Simulation summary

With rev-vdW-DF2, we obtain for an antiparallel bilayer of Bi2SeTe2 sliding from AbCaB CbAcB to AbCaB AcBaC stacking (stacking listed bottom to top, anions in uppercase) (remark: not checked against measurements; sensitive to the choice of valence shells) an E_DW (shear wall, FK model) of 0.872 eV/nm, a tensile domain wall energy γ_DW from the Frenkel-Kontorova model of 1.421 eV/nm and a tensile soliton width (Frenkel-Kontorova model) of 5.48 nm.
Calculations on MoSSe bilayer on the AbA BcB-to-AbA CaC sliding path, upper layer S-Mo-Se and lower layer Se-Mo-S (bottom to top) (biaxial strain of +2%, stacking sequence read from the bottom up, capital letters denote anions) with LDA (remark: not checked against measurements) yield an E_DW (shear wall, FK model) of 1.052 eV/nm, a tensile domain wall energy γ_DW from the Frenkel-Kontorova model of 1.692 eV/nm and a tensile soliton width (Frenkel-Kontorova model) of 5.08 nm.